DD-RSH-CAM with spin-orbit coupling predicts that F2O4Zn5 in Pnnm has a computed excess of the least direct gap over the band gap by DD-RSH-CAM of 0.00 eV.
r2SCAN meta-GGA predicts that CuInZrS3 (copper indium zirconium sulfide) in Pnma (elements: metals) has an energy of the cheapest swap of two unlike atoms of 1.57 eV.
r²SCAN+rVV10 predicts that the (10-13) surface of BiAlTe2 in P-3m1 (remark: perhaps lowered by a distortion) has a surface energy of 0.2 J/m².
r2SCAN meta-GGA predicts that the (110) face of Ca2ZnN2 (calcium zinc nitride) in I4/mmm has a surface energy of 0.7 J/m².
HSE06 hybrid DFT predicts that FLa15O15S8Se4Tc in Pm has a computed band gap of 2.0 eV.
RPBE gives Cu4Ge2PdRh4Zn7 in P4/mmm an adsorption energy of H by RPBE of -0.16 eV.
HSE06 hybrid DFT gives Ga2O3 (gallium oxide) in C2/m a computed least direct gap of 2.89 eV. When Ga2O3 (β, C2/m) is measured, the smallest direct gap is 4.9 eV (ARPES).
r²SCAN+U predicts that the neutral Vac_V defect in O6P2V in C2/c has a change of the net moment by a vacancy of 1.23 μB.
r2SCAN meta-GGA predicts that Hf8O13Se3 in P1 has a formation energy of -3.3 eV per atom.
r2SCAN meta-GGA gives the (001) face of AlAsTeZn in P-421m an ionization energy of 5.2 eV.
r²SCAN+rVV10 gives Cr2Ta2O11 (chromium tantalum oxide) in R-3m a formation energy of -2.4 eV per atom.
r2SCAN meta-GGA gives Sc3Zr7W2N12 (scandium zirconium tungsten nitride) in C2/m a magnetic moment of 0.0 μB per atom.
r2SCAN meta-GGA predicts that HoNi4Sn intermetallic in F-43m has a density of 10.19 g/cm³ and a states at Fermi level of 0.754 per eV per atom.
r²SCAN+rVV10 predicts that Ga2Te3 in P42/n has a density of 5.32 g/cm³, an energy above competing phases of 68 meV/atom and a cohesive energy of 3.03 eV/atom. In the lab, Ga2Te3 (F-43m) shows a cohesive energy of 3.04 eV per atom (heats of formation). In the lab, Ga2Te3 (cubic, F-43m) shows a density of 5.57 g/cm³ (298 K).
HSE06 hybrid DFT predicts that Se12Te17 in P1 has a computed band gap of 1.0 eV.
r²SCAN+rVV10 gives Rh2SnAs (rhodium tin arsenide) in Pmn21 a magnetic moment of 0.0 μB per atom.
HSE06 hybrid DFT gives Bi2Zr5O13 (bismuth zirconium oxide) in P-1 a computed least direct gap of 4.42 eV.
rev-vdW-DF2 gives Ti2Mo3S (titanium molybdenum sulfide) in P4/nmm a volume of 16 Å³ per atom.
r2SCAN meta-GGA gives LaSn intermetallic in Cmcm a shear modulus of 34 GPa and a Young's modulus of 85 GPa.
RPBE predicts that the (101) face of NdNiAl intermetallic in Pnma has an adsorption energy of whole N2 in RPBE of -0.69 eV.
r2SCAN meta-GGA gives Ni2GaSb2 (nickel gallium antimonide) in P-3m1 a volume of 20 Å³ per atom.
HSE06 with spin-orbit coupling where it matters, averaged at 300 K, over all directions predicts that sulvanite copper tantalum sulfide (carriers: holes) has a mean hole mass in HSE06 of 1.02 mₑ.
r2SCAN meta-GGA gives the (331) face of MgTiRuPt intermetallic in F-43m a surface energy of 2.4 J/m².
r2SCAN meta-GGA predicts that Fe2RuHg in P42/mcm has a magnetic moment of 1.7 μB per atom.